Simulation summary

| compound | symmetry | system | functional | Bader charge of the Ta atom in charge state +1 [e] | Bader charge of the Ta atom in charge state 0 [e] |
|---|---|---|---|---|---|
| ZrSiO4 | I41/amd | Ta on Zr's site | DFT-r2SCAN | 3.13 | 2.71 |